Calculated properties

When YTaO4 (P-4m2) (on the lattice of InTaO4) is calculated with PBE, the lowest optical-branch frequency at the BZ center (negative for an imaginary mode) is -152.9 1/cm. When InBSb2 (R3m) (at 1 GPa) is calculated with r2SCAN+D3(BJ), the density of states within about 0.2 eV of the Fermi energy is 0.152 states/eV per atom and the avg. Fermi velocity vF is 4.361 10⁵ m/s. We ran PBE+U on GdCo6Ni3As5 (P63/mmc, no. 194) and found that its total magnetic moment per atom is 0.6 Bohr magnetons per atom. We ran LDA on LaBiAl2O6 (I-42m, no. 121) (uniaxial ε_[100] = +1.5%, ε⊥ = 0) (remark: doubtful) and found that its directionally averaged hole effective mass (harmonic mean) is 1.494 mₑ. We ran PBE on Ag7In3 (P3m1) (+1.6% uniaxial strain along [0001], other dimensions held) and found that its density of states within about 0.2 eV of the Fermi energy is 0.345 states/eV per atom. When Na9Ga4 (Cmcm, no. 63) (at 3 GPa) is calculated with LDA (remark: doubtful), the density of states within about 0.4 eV of the Fermi energy is 0.375 states/eV per atom. When RbGaCuN2 (P-4m2, no. 115) (+2% axial strain in the [001] direction) is calculated with PBE, the cell volume per atom is 19 Å3/atom. When Al3BP2As2 (Pmm2, no. 25) is calculated with r2SCAN (remark: doubtful: it includes the strain energy of another functional's geometry), the E_f is -0.4 eV atom⁻¹. When CaMn4O8 (R-3m, no. 166) is calculated with PBE, the cell volume per atom is 12 Å3/atom. We ran optB88-vdW on ordered Hg0.5Cd0.5Te (R3m, no. 160) (constrained to the PbCdTe2 lattice) (remark: doubtful: the gap is so narrow that the bands may be inverted) and found that its electron band mass is 0.05 mₑ. We ran PBE on SnSi5 (Imm2, no. 44) (remark: without LO-TO splitting) and found that its highest phonon wavenumber at q = 0 (without LO–TO splitting) is 494 1/cm. We ran PBEsol on PbSiGe2 (P-4m2, no. 115) and found that its density of states within about 0.4 eV of the Fermi energy is 0.138 states/eV per atom. When TaWS4 (P-6m2, no. 187) is calculated with rev-vdW-DF2, the density of states within about 0.2 eV of the Fermi energy is 0.393 states/eV per atom. We ran PBE on Ti2VTa2C5 (R-3m, no. 166) and found that its E_f is -0.7 eV atom⁻¹. When CsSrBr3 (Pnma, no. 62) is calculated with PBEsol, the directionally averaged hole effective mass (harmonic mean) is 1.192 mₑ. We ran rSCAN on YLuSi2O7 (C2, no. 5) and found that its directionally averaged hole effective mass (harmonic mean) is 2.597 mₑ. When GeSiO4 (C2) is calculated with PBE, the calculated Eg is 4.6 eV. We ran PET-OMat-S (machine-learned potential) on Li2GaPTe (P4/mmm, no. 123) and found that its elastic stiffness constant C44 is 16.63 GPa and its Poisson's ratio (Voigt–Reuss–Hill average) is 0.319. When ordered CuGa0.5Al0.5O2 (P-3m1, no. 164) (+1% axial strain in the [11-20] direction) is calculated with PBEsol (remark: doubtful), the directionally averaged hole effective mass (harmonic mean) is 2.438 mₑ. When Y3InN4 (I4/mmm, no. 139) is calculated with PBEsol, the calculated lowest direct band-gap energy E_dir is 0.808 eV. When ordered Sn0.2Si0.8C (P3m1, no. 156) is calculated with PBE (remark: without LO-TO splitting), the highest phonon wavenumber at q = 0 (without LO–TO splitting) is 902 1/cm. We ran PBEsol on SiO2 (P6222, no. 180) (+2% axial strain in the [0001] direction) and found that its electron band mass is 0.52 mₑ. Measurements on SiO2 (amorphous) find an electron mass of 0.5 m_e (film, tunnelling effective mass, thermally grown thin oxide, Fowler-Nordheim tunnelling). When ordered PbS0.25Se0.25Te0.5 (R3m, no. 160) is calculated with rVV10, the directionally averaged hole effective mass (harmonic mean) is 0.096 mₑ. We ran PBE on ordered GaP0.5As0.5 (P3m1, no. 156) (remark: without LO-TO splitting) and found that its highest phonon wavenumber at q = 0 (without LO–TO splitting) is 353 1/cm. We ran PBE on Mn3CoNi4 (Cmmm) (-0.8% biaxial strain in the (001) plane) and found that its unit-cell edge length a is 5.254 Å, its cell length b is 13.44 Å, its c-axis lattice parameter is 2.680 Å, its crystal density is 8.044 g/cm^3, its mean distance to the closest neighbouring atom is 2.500 Å and its shortest Co–neighbor distance in the first coordination shell is 2.486 Å. When Hf2Ge (I4/mcm) (+1.5% biaxial strain in the (100) plane) is calculated with r2SCAN (remark: doubtful), the strain-induced change in total energy is 7.838 meV atom⁻¹. When NiAl2 (P-3m1, no. 164) (+1.5% (0001) biaxial strain, out-of-plane dimension fixed) is calculated with SevenNet-0 (machine-learned potential) (remark: without LO-TO splitting), the highest phonon wavenumber at q = 0 (without LO–TO splitting) is 369 1/cm. We ran r2SCAN on CdBeSeTe (P3m1, no. 156) and found that its lowest optical-branch frequency at the BZ center (negative for an imaginary mode) is 50.09 1/cm. When rock-salt VN is calculated with GFN1-xTB (tight binding), the longitudinal sound velocity vl (polycrystalline) is 5.836 km/s, the vt (polycrystal) is 2.679 km/s and the Debye temperature from elastic constants is 443.3 K. When it is measured, the Debye temperature is 527 K (NaCl type, 298 K, diffraction, X-ray Debye-Waller factors). When Mo2N (R-3m, no. 166) ((0001) biaxial strain, ε = -2.25%) is calculated with PBE, the out-of-plane strain normal to (0001) is 1.940 %. When ordered Zr0.25Ti0.75Si0.75Ge0.25 (Pm, no. 6) ((001) biaxial strain, ε = +1.6%) is calculated with PET-OMat-S (machine-learned potential), the strain-induced change in total energy is 6.088 meV atom⁻¹ and the mean in-plane stress (negative in compression) is 3.753 GPa. When ordered Zr0.5Ti0.5Ge (Pmma, no. 51) is calculated with PET-OMat-S (machine-learned potential) (remark: without LO-TO splitting), the highest phonon wavenumber at q = 0 (without LO–TO splitting) is 277 1/cm.